Calculated properties

* Li3Ca4RhN4 (lithium calcium rhodium nitride) [Pm, monoclinic]: r2SCAN largest site-resolved magnetic moment 0.45 μ_B, μ0M 0.00 T, energy by which FM order is favored over the best competing order -28 meV per magnetic atom
* Hf-Nb-Co-Ga compound HfNbCo3Ga [R3m, rhombohedral]: r2SCAN largest site-resolved magnetic moment 1.78 μ_B, μ0M 0.77 T, absolute spin polarisation at the Fermi level 7 %, energy by which FM order is favored over the best competing order 7.6 meV per magnetic atom
* Ti-Nb compound TiNb2 [Fmmm, orthorhombic]: r2SCAN largest site-resolved magnetic moment 0.54 μ_B, μ0M 0.00 T, absolute spin polarisation at the Fermi level 0.0 %, energy by which FM order is favored over the best competing order -6.9 meV per magnetic atom
* LiCo2P2 [I4/mmm]: r2SCAN (remark: the magnetic order is undecided) largest site-resolved magnetic moment 0.17 μ_B, μ0M 0.05 T, absolute spin polarisation at the Fermi level 23 %, energy by which FM order is favored over the best competing order 3 meV per magnetic atom
* LaBeN2 (lanthanum beryllium nitride) [I-42d, tetragonal]: r2SCAN largest site-resolved magnetic moment 0.33 μ_B, μ0M 0.22 T, absolute spin polarisation at the Fermi level 69 %, energy by which FM order is favored over the best competing order 6 meV per magnetic atom
* La5Ge3 (lanthanum germanide) [P6_3/mcm, hexagonal]: r2SCAN largest site-resolved magnetic moment 0.14 μ_B, μ0M 0.06 T, absolute spin polarisation at the Fermi level 26 %, energy by which FM order is favored over the best competing order 5 meV per magnetic atom
* Ti-Pt-Al compound TiPt2Al3 [Pn-3m, cubic]: r2SCAN largest site-resolved magnetic moment 0.99 μ_B, μ0M 0.19 T, absolute spin polarisation at the Fermi level 46 %, energy by which FM order is favored over the best competing order 56 meV per magnetic atom
* Mn2AuH (manganese gold hydride) [I-4m2, tetragonal]: r2SCAN largest site-resolved magnetic moment 3.22 μ_B, μ0M 0.00 T, absolute spin polarisation at the Fermi level 0.0 %, energy by which FM order is favored over the best competing order -30 meV per magnetic atom
* MnGe3Se4 [R3m]: r2SCAN+rVV10 largest site-resolved magnetic moment 4.43 μ_B, μ0M 0.00 T, energy by which FM order is favored over the best competing order -64.1 meV per magnetic atom
* MoFe2B4 [Immm]: r2SCAN largest site-resolved magnetic moment 1.92 μ_B, μ0M 0.00 T, absolute spin polarisation at the Fermi level 0.0 %, energy by which FM order is favored over the best competing order -86 meV per magnetic atom
* NpHfN2 (neptunium hafnium nitride) [R-3m, rhombohedral]: r2SCAN largest site-resolved magnetic moment 3.04 μ_B, μ0M 0.00 T, absolute spin polarisation at the Fermi level 0.0 %, energy by which FM order is favored over the best competing order -11 meV per magnetic atom
* L10 CoNi: r2SCAN largest site-resolved magnetic moment 2.00 μ_B, μ0M 1.41 T, absolute spin polarisation at the Fermi level 57 %, energy by which FM order is favored over the best competing order 121 meV per magnetic atom; vs experimental value: Co0.5Ni0.5 (alloy, fcc, Fm-3m): saturation moment per atom = 1.173 μB (298 K); CoNi (Fm-3m): ordered moment = 1.8 μB (for Co, neutron diffraction)
* La-Dy-Al compound La5DyAl2 [Amm2, orthorhombic]: r2SCAN (remark: 4f moments left out; the magnetic order is undecided) largest site-resolved magnetic moment 0.06 μ_B, μ0M 0.02 T, absolute spin polarisation at the Fermi level 1 %, energy by which FM order is favored over the best competing order 1 meV per magnetic atom
* CeFePN [P4/nmm, tetragonal]: r2SCAN largest site-resolved magnetic moment 2.50 μ_B, μ0M 0.00 T, absolute spin polarisation at the Fermi level 0.0 %, energy by which FM order is favored over the best competing order -335 meV per magnetic atom
* Sc-Nb-Mo-Ga compound ScNbMo2Ga [P4/nmm, tetragonal]: r2SCAN (remark: the magnetic order is undecided) largest site-resolved magnetic moment 0.41 μ_B, μ0M 0.00 T, absolute spin polarisation at the Fermi level 0.0 %, energy by which FM order is favored over the best competing order -1 meV per magnetic atom
* Sc-Zr-In compound ScZr2In [P4/mmm, tetragonal]: r2SCAN largest site-resolved magnetic moment 0.39 μ_B, μ0M 0.00 T, absolute spin polarisation at the Fermi level 0.0 %, energy by which FM order is favored over the best competing order -9 meV per magnetic atom
* Zr2Fe12P7 (zirconium iron phosphide) [P-6, hexagonal]: r2SCAN (remark: the magnetic order is undecided) largest site-resolved magnetic moment 2.36 μ_B, μ0M 0.00 T, absolute spin polarisation at the Fermi level 0.0 %, energy by which FM order is favored over the best competing order -64 meV per magnetic atom
* Tc2FeP4 (technetium iron phosphide) [C2/m, monoclinic]: r2SCAN largest site-resolved magnetic moment 1.01 μ_B, μ0M 0.00 T, absolute spin polarisation at the Fermi level 0.0 %, energy by which FM order is favored over the best competing order -12 meV per magnetic atom
* MnRu2P (manganese ruthenium phosphide) [Fm-3m, cubic]: r2SCAN largest site-resolved magnetic moment 3.47 μ_B, μ0M 0.92 T, absolute spin polarisation at the Fermi level 94 %, energy by which FM order is favored over the best competing order 5.4 meV per magnetic atom
* Sc-Mg compound ScMg3 [Pm-3n, cubic]: r2SCAN largest site-resolved magnetic moment 0.56 μ_B, μ0M 0.00 T, absolute spin polarisation at the Fermi level 0.0 %, energy by which FM order is favored over the best competing order -19.7 meV per magnetic atom
* Sc-Mn-Pd compound ScMnPd6 [Fm-3m, cubic]: PBE largest site-resolved magnetic moment 3.89 μ_B, μ0M 0.38 T, absolute spin polarisation at the Fermi level 9 %, energy by which FM order is favored over the best competing order 28 meV per magnetic atom
* Ba4Te3 (barium telluride) [I-43d, cubic]: r2SCAN+rVV10 largest site-resolved magnetic moment 0.15 μ_B, μ0M 0.08 T, absolute spin polarisation at the Fermi level 77 %, energy by which FM order is favored over the best competing order 14 meV per magnetic atom
* NbCrSi (niobium chromium silicide) [P-62m, hexagonal]: r2SCAN largest site-resolved magnetic moment 2.36 μ_B, μ0M 0.58 T, absolute spin polarisation at the Fermi level 29 %, energy by which FM order is favored over the best competing order 46 meV per magnetic atom
* Ra-Tl-Bi compound Ra2TlBi2 [Immm, orthorhombic]: r2SCAN+rVV10 largest site-resolved magnetic moment 0.17 μ_B, μ0M 0.00 T, absolute spin polarisation at the Fermi level 0.0 %, energy by which FM order is favored over the best competing order -15 meV per magnetic atom
* GdAc4S5 [I4/m]: r2SCAN+rVV10 largest site-resolved magnetic moment 7.04 μ_B, μ0M 0.31 T, absolute spin polarisation at the Fermi level 0.0 %, energy by which FM order is favored over the best competing order 13 meV per magnetic atom
* LaNiO2 (lanthanum nickel oxide) [P4/mmm, tetragonal]: r2SCAN largest site-resolved magnetic moment 0.97 μ_B, μ0M 0.00 T, absolute spin polarisation at the Fermi level 0.0 %, energy by which FM order is favored over the best competing order -76 meV per magnetic atom
* SrAgO2 [Cmcm]: r2SCAN+rVV10 largest site-resolved magnetic moment 0.14 μ_B, μ0M 0.00 T, energy by which FM order is favored over the best competing order -4 meV per magnetic atom
* MnAs2 (manganese arsenide) [Pnnm, orthorhombic]: r2SCAN largest site-resolved magnetic moment 3.26 μ_B, μ0M 0.00 T, absolute spin polarisation at the Fermi level 0.0 %, energy by which FM order is favored over the best competing order -34 meV per magnetic atom
* Fe3CrO4(OH)4 [R3m, rhombohedral]: r2SCAN+rVV10 largest site-resolved magnetic moment 3.85 μ_B, μ0M 0.16 T, energy by which FM order is favored over the best competing order -69 meV per magnetic atom
* ThNi5 [P6/mmm]: r2SCAN largest site-resolved magnetic moment 0.40 μ_B, μ0M 0.19 T, absolute spin polarisation at the Fermi level 49 %, energy by which FM order is favored over the best competing order 16 meV per magnetic atom
* ScFeGa4Si [P4/mmm]: r2SCAN largest site-resolved magnetic moment 1.73 μ_B, μ0M 0.00 T, absolute spin polarisation at the Fermi level 0.0 %, energy by which FM order is favored over the best competing order -101 meV per magnetic atom
* EuPaS4 (europium protactinium sulfide) [I4_1/amd, tetragonal]: r2SCAN largest site-resolved magnetic moment 6.38 μ_B, μ0M 0.00 T, energy by which FM order is favored over the best competing order -32 meV per magnetic atom